According to DLPNO-CCSD(T)/CBS//B3LYP-D4 plus ωB97M-V/SMD solvation, aqueous Si-O scission with HF<sub>2</sub>⁻ as the etching species (Si(OH)<sub>2</sub>F-OSiH<sub>3</sub> cluster for SiO<sub>2</sub>) (no additional explicit H2O molecules, 1 mol/L etchant, associative route) (remark: this method missed its lab check; the change with temperature is unreliable; with so few waters the barrier may be far off) has a common logarithm of the transition-state theory (TST) rate per bond per second in 1 molar etchant at 80 °C of 7.3.